Calculated properties

We ran PW91 on the neutral Te vacancy (V_Te) (site 5 of 5) in indium telluride In₇Te₁₀ [R32] (In-rich environment, 34 atoms per supercell) (remark: doubtful: it includes the strain energy of another functional's geometry) and found that its defect formation energy is 0.9 eV.

When BiInAsSb [R3m] is calculated with r2SCAN meta-GGA (remark: doubtful), the mean Fermi velocity is 9.563 10⁵ m/s.

We ran r2SCAN meta-GGA on a neutral La interstitial (Laᵢ) in calcium lanthanum copper germanide CaLaCu₄Ge₄ [C2/m] (30-atom supercell) and found that its density of states within about 0.4 eV of the Fermi level is 0.265 states/eV per atom.

When Sn-site Sb (Sb_Sn) (site 2 of 3) in Sn₃GeO₈ [P2] (on 1 of 6 sublattice sites) is calculated with PET-OMat-S (machine-learned potential), the substitution energy is 1.3 eV.

We ran HSE06 hybrid DFT on the (100) surface plane of indium aluminum antimonide InAl₂Sb₃ [I4̄m2] (film thickness 11.1 Å) and found that its electron affinity is 4.0 eV.

We ran Stillinger-Weber (force field) on Cd6Hg2SeSTe6 [R3m] and found that its volume is 32 Å³/atom.

When Cu-site Mn (Mn_Cu) (site 2 of 2) in copper zinc tin sulfide Cu₂ZnSnS₄ [I4̄] (-0.8% equibiaxial strain parallel to (001), Mn doping level 25%) is calculated with DFT (PBEsol), the lattice constant a is 5.339 Å, the lattice constant c is 11.13 Å, the mean distance from the doped site to its 4 nearest neighbours is 2.324 Å and the change in volume per atom is 2.301 %.

We ran r2SCAN meta-GGA on neutral interstitial H (Hᵢ) in hafnium zirconium nitride HfZr₂N₃ [I4/mmm] (30-atom supercell) and found that its density of states within about 0.4 eV of the Fermi level is 0.287 states/eV per atom.